{"compound": "MgVO3", "space_group": "Cmcm", "method": "r2SCAN+U with independent particles and r2SCAN+U's gap, at 589 nm", "birefringence Δn at 589 nm for a photon energy below the direct gap": 0.277, "index of refraction at λ = 589 nm (if hν is below the direct bandgap)": 1.98}